{"compound": "Cu (111), bare", "system": "reaction HfCpCl3 → Hf(C5H5)Cl2* + Cl* (HfCpCl3 = trichloro(cyclopentadienyl)hafnium) at a full inhibitor layer of acetic acid (bound by AcOH → C2H3O2* + ½ H2; 6.7 per nm²), less one molecule per cell,, A = 1.48 nm², P = 10 Pa", "method": "transition-state theory on r²SCAN+rVV10", "remark": "not checked against measurements; from a constrained structure, not a true saddle; the inhibitors move aside, over an unknown barrier; the top may be a constrained point on the way into the layer; with estimated vibrations", "log10 of the reverse rate constant in s⁻¹ at 250 °C": 12.8, "log10 of the forward rate per site in s⁻¹ at 250 °C, ignoring the reverse reaction": 4.1}
{"compound": "bare NiAl(110)", "system": "reaction C4H9S* → C4H9* + S* at a full inhibitor layer of butanethiol (bound by BuSH → C4H9S* + ½ H2; 6.5 per nm²), 0.92 nm² cell", "method": "transition-state theory on r²SCAN+rVV10", "remark": "this method missed its lab check on layers' densities and losses; with estimated vibrations", "Ea(forward, 250 °C) in the Arrhenius rate law [eV]": 1.03, "base-10 logarithm of the forward frequency factor in s⁻¹ at 250 °C": 13.1, "log10 of the forward rate coefficient in s⁻¹ at 250 °C": 3.2, "log10 of the forward rate per site in s⁻¹ at 250 °C, ignoring the reverse reaction": 3.2}
{"compound": "native cobalt oxide, modelled as wurtzite CoO(0001) with 5.7 bridging OH/nm²", "system": "reaction Ru(tmm)(CO)3 → C7H5O3Ru* + H* (by C-H scission, and then H2O leaves to the gas; Ru(tmm)(CO)3 = tricarbonyl(trimethylenemethane)ruthenium) at a full inhibitor layer of 3-hexyne (bound by hexyne + H* → C6H11*; 2.8 per nm²), less one molecule per cell,, 1.40 nm² supercell", "method": "optB88-vdW//r²SCAN+rVV10", "remark": "not checked against measurements; this method nearly closes the oxide's gap", "reaction energy to the adsorbed products, relative to the separated reactants [eV]": -0.08, "reaction energy including product desorption, relative to the separated reactants [eV]": 0.68}
{"compound": "GaN(0001), with OH on three in four of the top Ga atoms and H2O on the rest", "system": "reaction O-H* + Ru(tmm)(CO)3 → O-Ru(CO)3(tmm·H)* (Ru(tmm)(CO)3 = tricarbonyl(trimethylenemethane)ruthenium), 1.05 nm² cell", "method": "r²SCAN+rVV10", "remark": "not checked against measurements; includes a surface proton's move; other bonds change too; the polar slab has an unscreened field; the slab has a lower form", "energy of the adsorbed products relative to the separated reactants, with surface annealing [eV]": -0.01}